compound & case & functional & remark & transition level above valence band of amorphous InGaZnO4 (+6/+5) [eV] \\
\hline
N on O's site near the interface of amorphous SiO2 on amorphous InGaZnO4 & 1.3 Å into the amorphous InGaZnO4 from interface 1 & TASK & one site in one model; one charge is only metastable; includes a wider rearrangement of the stack; a lower state of another sort isn't counted; an unsure charge correction; its depth differs with its charge; the same calculation in HSE06 missed its lab check & -2.55 \\